Q: What does DD-r²SCAN give for Ni replacing Hf in baddeleyite-type HfO$_{2}$ (net spin 2 μB at charge -2 and 1 μB at charge -3) (remark: from an extrapolated curve; such values missed their lab check)?
A: The Franck–Condon shift d$_{FC}$ in charge state -3, from the geometry of charge state -2 is 1.53 eV.

Task: estimate the PBEsol + transition-state theory with r²SCAN vibrations result for Mo_Al-V_Al pair in cubic Mo$_{3}$Al (Pm$\bar{3}$n, #223) (remark: the same calculation in r2SCAN missed its lab check on diffusion in compounds).
Answer: log10(D$_{defect}$ / cm² s⁻¹) at 300 °C -33.1

Task: estimate the HSE06 at r²SCAN's lattice result for B at an interstitial site in diamond (C) (charge +1, Cs but nearly C2v symmetry) (remark: the structure may be metastable in r2SCAN).
Answer: minimum B-C bond distance at the defect site 1.323 Å

Task: estimate the RPBE on rescaled rev-vdW-DF2 geometries result for W(110) with one W atom 2.2 Å below the surface replaced by Nb (remark: the same calculation in rev-vdW-DF2 missed its lab check on pure metals).
Answer: Nb_W defect formation energy with chemical potentials from solid Nb and solid W -0.37 eV and segregation energy E$_{seg}$ with respect to the same type of site at a depth of 4.4 Å (negative if this site is favoured) 0.01 eV

Q: What does DD-PBE0 on HSE06 geometries give for Co replacing Ga in beta-Ga$_{2}$O$_{3}$ (charge +1, spin 1/2, on the Ga site with 6 O at a mean 2.00 Å, about Cs symmetry, nucleus: O with 3 Ga at 1.91 to 2.10 Å and 1 Co at 1.95 Å, 1.95 Å from the atom with the most spin, mean of 2 alike)?
A: The ¹⁷O A$_{iso}$ is -0.03 MHz, the anisotropic part b of the ¹⁷O hyperfine interaction (A∥ = a$_{iso}$ + 2b) is 5.65 MHz, the e²qQ/h for ¹⁷O is -4.19 MHz and the Voronoi spin population of the atom is -0.033 electrons.

Task: estimate the HSE06 result for the N_O defect in amorphous InGaZnO$_{4}$ (at an O site originally bonded to Ga at 1.89 Å, Ga at 1.89 Å, In at 2.20 Å) (remark: a learned potential made the glass; not checked against measurements, and a related check on crystals missed; one site in one model).
Answer: reaction energy ΔE for V_O (charge 0) + ½N$_{2}$ → filled site (charge -1) with E$_{F}$ at the conduction band minimum (negative if favourable) 0.00 eV and reaction energy ΔE for V_O (charge +2) + ½N$_{2}$ → filled site (charge -1) with E$_{F}$ at the conduction band minimum (negative if favourable) 0.81 eV

Q: What does HSE06-D3(BJ)//r²SCAN+rVV10 give for the reaction Si-H* + SiHCl3 → Si-SiHCl2* + HCl on H/Si(100)-(2×1) at one H per dimer atom (1.18 nm² cell) (remark: r2SCAN+rVV10 missed its lab check on barriers)?
A: The activation energy from the adsorbed state is 1.91 eV and the transition-state energy relative to the separated reactants is 1.45 eV.

Q: What does r²SCAN+rVV10 give for Mo(CO)6 adsorbed on monolayer MoS2 (freestanding) (coverage 0.72 per nm², intact)?
A: The deformation energy of the surface is 0.00 eV, the adsorbate preparation energy is 0.01 eV, the interaction term of the adsorption energy, with adsorbate and surface in their deformed geometries is -0.38 eV and the nonlocal vdW term of the adsorption energy is -0.32 eV.

Q: What does r²SCAN-D4//ωB97X-D3(BJ) give for the gas-phase dissociation Ta(NtBu)(OH) → Ta(OH) + NtBu (remark: not checked against measurements)?
A: The bond dissociation energy at 0 K is 6.23 eV.

Q: What does r2SCAN give for an ordered alloy with In on 1 of 8 Al sites in AlN (P63mc) (wurtzite structure, neutral Al7InN8 cell of symmetry P3m1, in tension along [0001], other stresses relaxed)?
A: The volume strain ε$_{V}$ in tension at ε = 1% is 0.6 %, the volume strain ε$_{V}$ in tension at ε = 2.5% is 1.5 %, the volume strain ε$_{V}$ in tension at ε = 5% is 3.2 %, the volume strain ε$_{V}$ in tension at ε = 7.5% is 5.0 %, the volume strain ε$_{V}$ in tension at ε = 10% is 7.1 % and the volume strain ε$_{V}$ in tension at ε = 12.5% is 9.2 %.

Task: estimate the r2SCAN result for antipolar Hf$_{0.5}$Zr$_{0.5}$O$_{2}$ (orthorhombic, Pbca, No. 61) with cation-site occupancies of 3.12% Al and 3.12% Y and a compensating O-site vacancy fraction of 1.56% (stress-free, one quasi-random Hf15Zr15AlYO63 cell) (remark: not checked against measurements).
Answer: total energy difference with respect to the polar Pca2_1 polymorph -10.8 meV per formula unit

Task: estimate the r2SCAN result for Rh(Sn) Σ11 (113)/[1$\bar{1}$0] symmetric tilt grain boundary, fcc Rh host with Sn at the boundary (most stable site, one solute atom per 0.84 nm²).
Answer: smallest Sn-Rh spacing around the Sn solute 2.73 Å, Sn solute charge from Bader analysis 0.86 e and Voronoi volume of the Sn solute 15.3 Å³